Relaxed structures from a DFT study of Be on Ga's site next to Cl on O's site in Ga2O3 (C2/m); at a 4-fold site of Ga and a 3-fold site of O

They can include metastable forms, forms that only their symmetry keeps from distorting, and reference structures, such as a clean host or a free molecule. Many lattices were held, and may come from another functional. Learned potentials proposed many of the starting structures, and made any amorphous part.

A supercell with the defect (1 Be, 1 Cl, 31 Ga and 47 O atoms, charge +2), relaxed in r2SCAN:
80
Lattice="-7.5171 -1.5199 5.6388 -6.1283 7.5996 -0.0022 -4.7395 -7.5996 -5.6432" pbc="T T T"
O -8.835 -3.031 -5.306
Ga -6.966 -6.094 -4.598
Ga -6.963 -3.074 -4.605
O -5.05 -6.121 -4.281
O -11.17 -1.537 -4.283
Ga -10.164 -3.048 -4.001
Ga -10.167 -0.038 -3.971
O -7.28 -1.488 -3.473
O -7.3 -7.592 -3.401
O -7.309 -4.559 -3.445
Cl -7.865 1.792 -2.989
O -9.269 2.625 -2.569
O -9.613 -6.103 -2.195
O -9.692 -3.035 -2.227
O -3.587 -1.482 -2.169
O -9.755 -0.054 -2.176
Ga -6.766 -4.488 -1.709
Ga -12.928 -3.075 -1.745
Ga -6.819 -1.376 -1.68
Ga -12.913 0.023 -1.65
O -11.963 -4.597 -1.371
O -5.783 -2.953 -1.439
O -11.912 1.571 -1.398
O -11.991 -1.542 -1.339
O -5.906 0.197 -1.35
O -5.883 2.912 -1.277
Ga -10.061 -7.611 -1.068
Ga -10.05 -4.548 -1.122
Ga -10.059 -1.566 -1.028
Ga -3.973 0.071 -1.042
Be -6.651 1.548 -1.035
Ga -3.968 -2.858 -0.873
Ga -10.038 1.399 -0.938
O -8.125 -4.479 -0.43
O -14.28 -3.124 -0.436
O -8.149 -1.501 -0.357
O -8.203 4.527 -0.42
O -14.244 0.006 -0.254
O -2.056 -0.011 -0.333
O -8.089 1.511 -0.291
O -10.239 3.041 0.212
O -10.168 -6.059 0.266
O -10.22 -3.046 0.357
O -16.315 -1.508 0.369
O -4.111 -1.446 0.411
O -10.235 -0.026 0.387
O -4.092 1.528 0.37
Ga -14.383 -1.699 0.813
Ga -14.367 1.705 0.842
Ga -8.309 -2.979 1.043
Ga -8.304 3.027 1.01
Ga -8.319 0.013 1.079
Ga -8.324 6.113 1.06
O -6.384 -3.037 1.336
Ga -11.623 -6.106 1.373
O -12.545 -4.566 1.434
O -12.592 -1.517 1.434
O -6.42 0.017 1.429
O -12.559 1.509 1.383
O -6.419 3.026 1.432
Ga -11.53 3.035 1.626
Ga -11.532 -3.037 1.686
Ga -5.447 -1.506 1.719
Ga -11.561 -0.009 1.705
Ga -5.394 1.519 1.701
O -8.72 4.548 2.145
O -8.643 -4.541 2.158
O -8.687 -1.508 2.218
O -8.764 1.545 2.196
O -11.024 0.015 3.444
O -11.117 3.008 3.407
O -11.054 6.063 3.472
Ga -8.264 1.498 3.949
Ga -8.24 -1.547 4.002
Ga -14.318 2.944 3.953
O -7.234 -0.008 4.276
O -13.375 4.516 4.253
Ga -11.48 1.51 4.592
Ga -11.483 4.515 4.557
O -9.554 1.517 5.299

A supercell with the defect (1 Be, 1 Cl, 31 Ga and 47 O atoms, charge +2), relaxed in HSE06:
80
Lattice="-7.5171 -1.5199 5.6388 -6.1283 7.5996 -0.0022 -4.7395 -7.5996 -5.6432" pbc="T T T"
O -8.832 -3.03 -5.299
Ga -6.961 -6.094 -4.597
Ga -6.959 -3.079 -4.604
O -5.041 -6.119 -4.288
O -11.158 -1.531 -4.286
Ga -10.168 -3.045 -4.005
Ga -10.165 -0.033 -3.966
O -7.254 -1.492 -3.475
O -7.274 -7.59 -3.397
O -7.282 -4.56 -3.444
Cl -7.876 1.805 -2.98
O -9.267 2.612 -2.581
O -9.641 -6.105 -2.203
O -9.717 -3.037 -2.229
O -3.615 -1.477 -2.167
O -9.771 -0.052 -2.17
Ga -6.757 -4.486 -1.709
Ga -12.919 -3.073 -1.743
Ga -6.816 -1.375 -1.68
Ga -12.903 0.024 -1.647
O -11.966 -4.595 -1.369
O -5.785 -2.953 -1.432
O -11.913 1.572 -1.394
O -11.993 -1.54 -1.338
O -5.913 0.195 -1.343
O -5.89 2.913 -1.276
Ga -10.066 -7.613 -1.071
Ga -10.052 -4.551 -1.13
Ga -10.058 -1.569 -1.028
Ga -3.979 0.077 -1.044
Be -6.66 1.548 -1.036
Ga -3.974 -2.847 -0.86
Ga -10.044 1.393 -0.923
O -8.125 -4.485 -0.444
O -14.282 -3.121 -0.449
O -8.151 -1.503 -0.364
O -8.21 4.524 -0.431
O -14.242 0.005 -0.263
O -2.057 -0.012 -0.338
O -8.095 1.513 -0.286
O -10.242 3.041 0.224
O -10.164 -6.06 0.266
O -10.217 -3.043 0.369
O -16.309 -1.504 0.382
O -4.106 -1.449 0.426
O -10.235 -0.024 0.401
O -4.088 1.526 0.377
Ga -14.379 -1.708 0.802
Ga -14.362 1.71 0.827
Ga -8.31 -2.975 1.048
Ga -8.298 3.027 1.013
Ga -8.315 0.015 1.088
Ga -8.314 6.119 1.065
O -6.382 -3.037 1.334
Ga -11.62 -6.108 1.361
O -12.533 -4.572 1.428
O -12.59 -1.519 1.426
O -6.415 0.015 1.425
O -12.558 1.506 1.374
O -6.41 3.028 1.421
Ga -11.543 3.034 1.624
Ga -11.538 -3.038 1.688
Ga -5.455 -1.506 1.717
Ga -11.572 -0.011 1.704
Ga -5.401 1.519 1.693
O -8.686 4.552 2.146
O -8.621 -4.544 2.154
O -8.663 -1.507 2.223
O -8.739 1.547 2.203
O -11.049 0.017 3.441
O -11.142 3.007 3.404
O -11.086 6.06 3.472
Ga -8.235 -1.548 4.008
Ga -8.258 1.501 3.955
Ga -14.32 2.942 3.951
O -7.24 -0.008 4.282
O -13.383 4.512 4.257
Ga -11.487 1.509 4.589
Ga -11.491 4.51 4.552
O -9.555 1.519 5.292

A supercell with the defect (1 Be, 1 Cl, 31 Ga and 47 O atoms, charge +2), relaxed in PBEsol:
80
Lattice="-7.5171 -1.5199 5.6388 -6.1283 7.5996 -0.0022 -4.7395 -7.5996 -5.6432" pbc="T T T"
O -8.834 -3.029 -5.307
Ga -6.967 -6.093 -4.596
Ga -6.961 -3.076 -4.602
O -5.05 -6.121 -4.281
O -11.164 -1.534 -4.283
Ga -10.163 -3.047 -4.001
Ga -10.164 -0.035 -3.969
O -7.284 -1.487 -3.474
O -7.305 -7.592 -3.401
O -7.317 -4.559 -3.445
Cl -7.859 1.783 -2.98
O -9.264 2.623 -2.567
O -9.609 -6.104 -2.199
O -9.686 -3.035 -2.227
O -3.582 -1.484 -2.168
O -9.747 -0.053 -2.176
Ga -6.766 -4.487 -1.711
Ga -12.925 -3.073 -1.747
Ga -6.82 -1.375 -1.682
Ga -12.909 0.023 -1.653
O -11.965 -4.595 -1.367
O -5.787 -2.952 -1.439
O -5.91 0.198 -1.359
O -11.915 1.571 -1.397
O -11.991 -1.541 -1.339
O -5.883 2.917 -1.28
Ga -10.064 -7.611 -1.072
Ga -10.05 -4.55 -1.127
Ga -10.058 -1.567 -1.03
Ga -3.977 0.071 -1.047
Be -6.659 1.552 -1.041
Ga -3.972 -2.857 -0.872
Ga -10.041 1.401 -0.939
O -8.125 -4.481 -0.43
O -14.279 -3.122 -0.437
O -8.149 -1.5 -0.356
O -8.203 4.527 -0.419
O -14.24 0.006 -0.255
O -2.057 -0.011 -0.333
O -8.094 1.514 -0.286
O -10.243 3.043 0.214
O -10.165 -6.065 0.264
O -10.219 -3.049 0.357
O -16.314 -1.505 0.369
O -4.111 -1.445 0.412
O -10.236 -0.027 0.386
O -4.094 1.527 0.367
Ga -14.379 -1.698 0.812
Ga -14.363 1.703 0.841
Ga -8.31 -2.98 1.048
Ga -8.304 3.027 1.014
Ga -8.321 0.014 1.085
Ga -8.319 6.114 1.062
O -6.384 -3.037 1.336
Ga -11.618 -6.109 1.375
O -12.542 -4.572 1.44
O -12.587 -1.52 1.435
O -6.42 0.016 1.425
O -12.556 1.507 1.386
O -6.417 3.028 1.433
Ga -11.534 3.035 1.629
Ga -11.531 -3.041 1.688
Ga -5.449 -1.506 1.719
Ga -11.561 -0.01 1.706
Ga -5.398 1.519 1.698
O -8.722 4.55 2.145
O -8.648 -4.545 2.157
O -8.695 -1.509 2.219
O -8.77 1.546 2.199
O -11.017 0.015 3.443
O -11.109 3.011 3.407
O -11.05 6.064 3.471
Ga -8.241 -1.546 4.001
Ga -8.263 1.5 3.951
Ga -14.319 2.945 3.951
O -7.237 -0.008 4.275
O -13.378 4.517 4.251
Ga -11.483 1.512 4.587
Ga -11.486 4.517 4.553
O -9.555 1.517 5.3

A supercell with the defect (1 Be, 1 Cl, 31 Ga and 47 O atoms, charge +2), relaxed in RPBE:
80
Lattice="-7.5171 -1.5199 5.6388 -6.1283 7.5996 -0.0022 -4.7395 -7.5996 -5.6432" pbc="T T T"
O -8.845 -3.029 -5.318
Ga -6.979 -6.095 -4.587
Ga -6.973 -3.071 -4.593
O -5.062 -6.123 -4.256
O -11.178 -1.542 -4.271
Ga -10.156 -3.049 -3.997
Ga -10.165 -0.042 -3.973
O -7.341 -1.478 -3.465
O -7.357 -7.599 -3.395
O -7.37 -4.557 -3.437
Cl -7.852 1.778 -2.984
O -9.252 2.647 -2.557
O -9.561 -6.104 -2.199
O -9.635 -3.033 -2.233
O -3.521 -1.491 -2.18
O -9.71 -0.058 -2.186
Ga -12.936 -3.077 -1.754
Ga -6.77 -4.483 -1.715
Ga -6.829 -1.367 -1.684
Ga -12.923 0.022 -1.655
O -5.782 -2.945 -1.459
O -11.962 -4.599 -1.374
O -5.904 0.208 -1.38
O -11.916 1.569 -1.409
O -11.991 -1.543 -1.347
O -5.877 2.91 -1.29
Ga -10.057 -7.61 -1.076
Ga -10.041 -4.548 -1.132
Ga -3.97 0.065 -1.056
Ga -10.056 -1.568 -1.035
Ga -10.036 1.401 -0.957
Be -6.649 1.552 -1.047
Ga -3.96 -2.868 -0.899
O -8.113 -4.475 -0.416
O -14.268 -3.124 -0.421
O -8.19 4.528 -0.409
O -8.14 -1.498 -0.345
O -2.049 -0.013 -0.321
O -8.075 1.51 -0.295
O -14.233 0.008 -0.236
O -10.246 3.04 0.19
O -10.173 -6.064 0.264
O -10.228 -3.055 0.342
O -16.325 -1.502 0.357
O -4.126 -1.445 0.389
O -10.248 -0.031 0.373
O -4.106 1.527 0.359
Ga -14.385 -1.69 0.83
Ga -14.364 1.703 0.858
Ga -8.308 3.026 1.01
Ga -8.312 -2.982 1.055
Ga -8.328 0.011 1.083
Ga -8.334 6.107 1.064
O -6.384 -3.04 1.348
Ga -11.63 -6.106 1.372
O -6.427 0.014 1.442
O -12.556 1.513 1.414
O -12.556 -4.567 1.463
O -12.593 -1.521 1.463
O -6.427 3.027 1.456
Ga -11.51 3.037 1.63
Ga -11.52 -3.042 1.687
Ga -5.439 -1.507 1.722
Ga -11.553 -0.01 1.714
Ga -5.392 1.517 1.706
O -8.781 4.543 2.147
O -8.695 -4.542 2.168
O -8.743 -1.511 2.221
O -8.818 1.547 2.192
O -10.965 0.012 3.442
O -11.056 3.013 3.404
O -10.995 6.068 3.466
Ga -8.274 1.499 3.94
Ga -14.315 2.944 3.949
Ga -8.25 -1.547 3.997
O -13.366 4.52 4.238
O -7.234 -0.008 4.266
Ga -11.472 4.522 4.547
Ga -11.473 1.511 4.581
O -9.543 1.516 5.313
